Computed values

rev-vdW-DF2//r2SCAN+rVV10 predicts that CF2 on hydroxylated monoclinic HfO2(001) with 7.6 bridging OH per nm² (molecularly adsorbed at 0.95 per nm²) (remark: not checked against measurements; at best metastable, as a reacted form is lower in r2SCAN+rVV10) has an adsorption energy (negative if bound) of -1.31 eV.
DFT-HSE06 predicts that N migration by the interstitial mechanism in wurtzite ZnO [P63mc] (path: the lowest for long-range travel, charge +1) (remark: a rival form or path lies close; the supercell may bias an open shell's anisotropy; not checked against measurements) has a lowest principal value of the saddle's elastic dipole less the ground state's orientation average (positive if it expands the crystal) of -6.0 eV, a middle principal value of the saddle's elastic dipole less the ground state's orientation average (positive if it expands the crystal) of -2.8 eV and a highest principal value of the saddle's elastic dipole less the ground state's orientation average (positive if it expands the crystal) of -1.5 eV.
r2SCAN+rVV10 predicts that H2S adsorbed on the hydroxylated bixbyite In2O3 (111) surface (3.4 bridging OH nm⁻²) (molecularly adsorbed at 0.56 per nm²) (remark: at best metastable, as a reacted form is lower in r2SCAN+rVV10) has a shortest hydrogen bond (S-H···O, from the adsorbate's H to the acceptor) of 1.78 Å and a largest change in S-H bond length on adsorption of 0.049 Å.
PBEsol on HSE06 geometries gives the model's 2 O atoms bonded to two Si and one La in the amorphous SiO2 on the channel's lower face in a stack of HfO2/SiO2 doped with La on (001)-oriented Si (remark: atoms' shifts narrowly missed their lab check; one small model of the interface; includes this model's interface dipole) a mean initial-state O 1s binding-energy shift (relative to the mean line inside the amorphous SiO2 on the channel's upper face) of 0.08 eV, a lowest initial-state O 1s binding-energy shift (relative to the mean line inside the amorphous SiO2 on the channel's upper face) of -0.24 eV and a highest initial-state O 1s binding-energy shift (relative to the mean line inside the amorphous SiO2 on the channel's upper face) of 0.40 eV.
transition-state theory on optB88-vdW//r2SCAN+rVV10 (no better than guessing on published processes) gives the initial uptake of tetrakis(dimethylamido)zirconium after the inhibitor (dimethylamino)trimethylsilane (100 Pa; a layer with a one-molecule gap in each cell wherever it stays) on Cu(111) (clean) vs. a-SiO2 (4.1 OH nm⁻²) (10 Pa precursor partial pressure) (remark: r2SCAN+rVV10 missed its lab check on sticking probabilities; first steps on ideal surfaces, not a film's selectivity; one patch of a glass that a learned potential made; the slab has a lower form; this approach missed its lab check on selectivity; uptake on Cu(111) may be too high; uptake on SiO2 is rough) a log10 of the uptake rate on Cu(111) over that on SiO2 (150 °C) of 1.4 and a log10 of the uptake rate on Cu(111) over that on SiO2 (250 °C) of 2.8.
rev-vdW-DF2 gives L10 PtZn (remark: not checked against measurements) an energy of formation of -0.56 eV/atom.
HSE06-D3(BJ)//r2SCAN+rVV10 gives the reaction HfCl4 → HfCl3* + Cl* (opening one of the surface's Si-O bonds) on amorphous SiO2 with 4.1 Si-CH3 per nm² (1.45 nm² cell) (remark: not checked against measurements; may include the release of crowding strain; one patch of a glass that a learned potential made; the slab may have a lower form) a reaction energy (from the separated reactants to the adsorbed products) of -1.53 eV.
r2SCAN+rVV10 predicts that t-Hf0.5Zr0.5O2:Ga (P42/nmc) with 18.8% Ga on the cation sublattice and 4.69% charge-compensating V_O on the O sublattice (zero stress, one Hf13Zr13Ga6O61 special quasirandom structure (SQS)) (remark: the tetragonal cell is distorted, and is tetragonal only on average) has a volume per cation site of 32.95 Å³.